Calculations on the (0001) surface of Co4Ni4IrCu3 in P-3m1 with RPBE yield a ΔE_C (RPBE) of 2.54 eV. Calculations on a (010) slab of La₂NiN in Cmcm with RPBE yield a ΔE_C (RPBE) of 2.42 eV. With RPBE, we obtain for PtIn₃₂Sb₃₁ in Cm (remark: relaxed again to a volume 9% larger than its try's) a ΔE_C (RPBE) of 3.96 eV. With RPBE, we obtain for a (001) slab of Fe₂Zn in C2/m a ΔE_C (RPBE) of 4.12 eV, a ΔE_O (RPBE) of 0.88 eV and a RPBE adsorption energy of C relative to that of O of 3.25 eV. Calculations on a (112) slab of Ru₂TiSb in I4/mmm (slab: large) with RPBE yield a ΔE_C (RPBE) of 2.16 eV, a ΔE_O (RPBE) of -0.51 eV and a RPBE adsorption energy of C relative to that of O of 2.67 eV. Calculations on a (112) slab of AcNiGe in I4₁md with RPBE yield a ΔE_C (RPBE) of 2.46 eV. Calculations on a (001) slab of Lu₁₇HfZr₇Al₁₅C₃₂ in Cm with RPBE yield a ΔE_C (RPBE) of 2.70 eV. Calculations on a (0001) slab of RhCu₃H in R3m with RPBE yield a ΔE_C (RPBE) of 2.36 eV. With RPBE, we obtain for a (111) slab of FeCoAl₂ in P4/mmm (slab: large) a ΔE_C (RPBE) of 1.76 eV, a ΔE_O (RPBE) of -0.76 eV and a RPBE adsorption energy of C relative to that of O of 2.51 eV. Calculations on a (113) slab of Ir₃Pt₁₉Cu₂Si₁₂ in P4̄2m with RPBE yield a ΔE_C (RPBE) of 3.10 eV. With RPBE, we obtain for the (001) surface of TiVGe in P4/nmm a ΔE_C (RPBE) of 2.47 eV. With RPBE, we obtain for a (112̄1) slab of NdPtPb in P6̄2m a ΔE_C (RPBE) of 3.46 eV, a DFT-RPBE CH₃ adsorption energy of 0.75 eV and a RPBE-calculated ΔE_ads(C) − ΔE_ads(CH₃) of 2.71 eV.